Simulation summary

r2SCAN+rVV10 with HSE06 band edges run on Sc4C3(100) [I-43d] grown on Bi12GeO20(100) [I23] finished: VBO (film relative to the substrate) = 2.80 eV
r2SCAN+rVV10 run on Pca21 ZrO2(110) on Pm-3m NiAl(110) (remark: this method missed its lab check) finished: film's out-of-plane static permittivity = 24.3
r2SCAN+rVV10 with HSE06 band edges run on As2Te3(100) [C2/m] grown on NaTmS2(0001) [R-3m] (remark: 4f levels left out) finished: VBO (film relative to the substrate) = -0.05 eV, CBO (film relative to the substrate) = -2.55 eV
DFT-r2SCAN run on 6H-SiC(000-1) covered by Pt finished: γ_int = -1.76 J/m2
r2SCAN+rVV10 run on SmRh(100) [Pm-3m]/Nb3Pt(100) [Pm-3n] finished: work of separation = 4.51 J/m2, minimum atom–atom distance between film and substrate = 2.41 angstrom, Φ(film) − Φ(substrate) = -0.26 eV
DFT-r2SCAN run on NiSi2 on c-BN(110) finished: γ_int = 3.47 J/m2
DFT-r2SCAN run on K on BP(110) finished: γ_int = 0.94 J/m2
r2SCAN+rVV10 run on TaB2(10-11) [P6/mmm]/Nb3Sn(110) [Pm-3n] finished: work of separation = 4.32 J/m2, minimum atom–atom distance between film and substrate = 2.23 angstrom, Φ(film) − Φ(substrate) = 0.82 eV